DFT results

[r2SCAN] trigonal YPd2ZnGa2(11-20) surface (P-3m1), d_slab = 8.5 Å (remark: doubtful): density of states N(E) averaged over approximately E_F ± 0.2 eV = 0.444 states/eV per atom
[r2SCAN] trigonal Nb3WCN3(11-20) surface (P3m1), d_slab = 7.3 Å: density of states N(E) averaged over approximately E_F ± 0.2 eV = 0.514 states/eV per atom
[PBEsol] CeCoGe3 (I4mm), (100) surface, 8.5 Å film: density of states N(E) averaged over approximately E_F ± 0.2 eV = 1.718 states/eV per atom, spin polarization near the Fermi level = 39.21 %, maximum site-projected spin moment = 0.582 Bohr magnetons
[HSE06] Mg2PtAg3O6, (010) slab, ~14 Å slab cut parallel to {11-20} of the hexagonal parent structure, with Sr occupying the outermost Mg sites: density of states N(E) averaged over approximately E_F ± 0.2 eV = 0.366 states/eV per atom
[SOGGA] tetragonal Sc5Ag4Zn(101) surface (P4/mmm), d_slab = 13.2 Å: density of states N(E) averaged over approximately E_F ± 0.2 eV = 1.068 states/eV per atom
[r2SCAN+SOC] MgYPt2Si2 (P-3m1), (11-20) surface, 10.5 Å film: density of states N(E) averaged over approximately E_F ± 0.2 eV = 0.507 states/eV per atom
[HSE06] tetragonal MnFe2Ni3(100) surface (P4/nmm), d_slab = 5.2 Å: density of states N(E) averaged over approximately E_F ± 0.2 eV = 0.313 states/eV per atom, spin polarization near the Fermi level = -29.46 %, maximum site-projected spin moment = 4.218 Bohr magnetons
[PBEsol] YScCu, (110) slab, thickness t ≈ 12 Å (ordered-cell indices), Ag substitution at the outermost Cu sites: density of states N(E) averaged over approximately E_F ± 0.2 eV = 1.394 states/eV per atom
[HSE12s] tetragonal TiNi2Al5(100) surface (I4/mmm), d_slab = 9.8 Å: density of states N(E) averaged over approximately E_F ± 0.2 eV = 0.317 states/eV per atom
[rev-vdW-DF2] hexagonal CaAuAs(11-20) surface (P-6m2), d_slab = 15.2 Å: density of states N(E) averaged over approximately E_F ± 0.2 eV = 0.288 states/eV per atom
[BEEF-vdW] tetragonal Ti2Sn(001) surface (I4/mmm), d_slab = 18.0 Å: density of states N(E) averaged over approximately E_F ± 0.2 eV = 1.687 states/eV per atom
[PBEsol] RuCo5Ni (R3m), (11-20) surface, 6.3 Å film: density of states N(E) averaged over approximately E_F ± 0.2 eV = 1.303 states/eV per atom, spin polarization near the Fermi level = -49.73 %, maximum site-projected spin moment = 1.896 Bohr magnetons